First-principles data

According to PET-OMAD-S+D3(BJ) (machine-learned potential), Mg<sub>2</sub>SnSiN<sub>4</sub> [No. 82] (uniaxial strain ε = +1.6% along [001]) has an elastic strain energy of 0.676 meV atom⁻¹ and a uniaxial normal stress (compression negative) of 1.224 GPa. According to MACE-MPA-0+D3(BJ) (machine-learned potential), MgCdZnO3 [P21] (-3% biaxial strain in the (001) plane) has an elastic strain energy of 11.92 meV atom⁻¹ and an average in-plane stress (tensile positive) of -5.035 GPa. At the PBEsol level, TiCo [No. 221] (under biaxial strain of -3% in the (001) plane) (remark: not the ground state; doubtful) shows an elastic strain energy of 8.586 meV atom⁻¹. According to GFN1-xTB (tight binding), VTiCN [No. 160] (uniaxial strain ε = +1.2% along [0001]) has an elastic strain energy of 0.940 meV atom⁻¹ and a uniaxial normal stress (compression negative) of 3.153 GPa. At the PBEsol level, CdZn<sub>3</sub>S<sub>3</sub>Se [No. 160] (uniaxial strain ε = -0.5% along [0001]) shows an elastic strain energy of 0.198 meV atom⁻¹ and a uniaxial normal stress (compression negative) of -0.480 GPa. At the PBEsol level, a 2D form of WSSe (uniaxial strain of -0.75% parallel to the shortest primitive vector) shows an elastic strain energy of 0.817 meV atom⁻¹ and a σ<sub>2D</sub> (uniaxial, tensile positive) of -1.063 N/m. According to PBEsol, a 2D form of As<sub>2</sub>Se<sub>3</sub> (uniaxial strain of +2.4% parallel to the shortest primitive vector, no Poisson relaxation) has an elastic strain energy of 3.781 meV atom⁻¹ and a σ<sub>2D</sub> (uniaxial, tensile positive) of 1.482 N/m. According to r2SCAN+D4, In<sub>2</sub>PAs [No. 122] (uniaxial strain ε = +1% along [001]) has an elastic strain energy of 0.468 meV atom⁻¹ and a uniaxial normal stress (compression negative) of 0.566 GPa. At the PET-OMat-S+D3(BJ) (machine-learned potential) level, low quartz (SiO<sub>2</sub>) (under biaxial strain of +3% in the (0001) plane) shows an elastic strain energy of 6.509 meV atom⁻¹ and an average in-plane stress (tensile positive) of 2.639 GPa. According to rigid-ion Morse (force field), SrZrO<sub>3</sub> [No. 62] (uniaxial strain ε = -2% along [010]) has an elastic strain energy of 5.186 meV atom⁻¹ and a uniaxial normal stress (compression negative) of -6.056 GPa. According to PBEsol, YSc<sub>2</sub>N<sub>3</sub> [No. 123] (under biaxial strain of +1.5% in the (100) plane, other dimensions fixed) has an elastic strain energy of 7.384 meV atom⁻¹ and an average in-plane stress (tensile positive) of 6.790 GPa. According to MACE-MPA-0 (machine-learned potential), a 2D form of SnPtTe<sub>4</sub> (under an in-plane biaxial strain of +3.6%) has an elastic strain energy of 19.94 meV atom⁻¹ and a mean in-plane 2D stress (positive = tensile) of 1.728 N/m.